First-principles data

| formula | symmetry | functional | N(E) within ~0.2 eV of E_F [states/eV per atom] |
|---|---|---|---|
| WHf4C2N3 | No. 107 | OFR2 | 0.342 |